Simulation summary

Si2H6 on F-precovered Mo(110) (10.7 F/nm²), 1.12 nm² cell by rev-vdW-DF2 (remark: the layer rearranges into a higher form than its reference, and a lower one may exist; an adsorbed state may be short-lived; it may split as it lands; the layer has a lower arrangement that the search missed) => net Bader charge of the adsorbate 0.07 e, adsorption-induced work function change -0.45 eV, highest-frequency harmonic mode of the adsorbate 2199 cm-1